Calculations on La2Cu4SnGe3 (No. 115) with r²SCAN yield a resistivity times mean free path along worst axis of 26.0 ×10⁻¹⁶ Ω m². With r²SCAN, we obtain for Zr8C2N3 (No. 12) a mean Bader basin volume (Zr) of 16.3 Å³, a mean Bader basin volume (C) of 15.2 Å³ and a mean Bader basin volume (N) of 12.7 Å³. Calculations on CuZn2IrO6 (No. 14) with r2SCAN+U yield a sizes of spin moments (with spin-orbit coupling, Cu) of 0.57 μB, a sizes of spin moments (with spin-orbit coupling, Ir) of 0.84 μB and a net spin moment (with spin-orbit coupling) of 0.05 μB per formula unit. With r²SCAN, we obtain for Ti3Fe4P4 (No. 71) a mean Bader basin volume (Ti) of 9.4 Å³, a mean Bader basin volume (Fe) of 10.6 Å³ and a mean Bader basin volume (P) of 15.8 Å³. Calculations on ScMoGa (No. 74) with r²SCAN yield a plasma frequency of 4.02 eV, a rms Fermi velocity of 4.11 ×10⁵ m/s, a resistivity times mean free path of 13.5 ×10⁻¹⁶ Ω m², a lowest plasma frequency of 3.06 eV, a highest plasma frequency of 5.12 eV and a resistivity times mean free path along best axis of 9.14 ×10⁻¹⁶ Ω m². Calculations on BiPtTe (Pmn21) with r2SCAN+rVV10 yield a colour CIELAB (L*) of 78, a colour CIELAB (a*) of 3, a colour CIELAB (b*) of -2 and a colour CIELAB (C*) of 4. Calculations on CuIrO4 (No. 65) with r²SCAN yield a net moment of 0.00 μB per atom. With r2SCAN+rVV10, we obtain for SnGe2F8 (No. 12) (remark: elastically unstable) a density of 4.25 g/cm³. Calculations on Sc3Ag2Zn4 (No. 12) with r²SCAN yield an absorption of a small sphere in water (400 to 700 nm) of 25 μm²/μm³ and an absorption of a small sphere in water (700 to 1350 nm) of 5.9 μm²/μm³. Calculations on NaEuCl4 (No. 13) with r2SCAN+rVV10 yield a nearest neighbours (Eu–Cl) of 2.62 Å and a nearest neighbours (Na–Cl) of 2.74 Å. Calculations on Pa2NiBi4 (No. 115) with r2SCAN+rVV10 yield a volume of 26.3 Å³ per atom. Calculations on Ba2Pd3ZnGa4 (No. 115) with r²SCAN yield an interband ε2 (0.5 eV) of 83, an interband ε2 (0.75 eV) of 48, an interband ε2 (1 eV) of 34, an interband ε2 (1.25 eV) of 26, an interband ε2 (1.5 eV) of 23 and an interband ε2 (2 eV) of 16.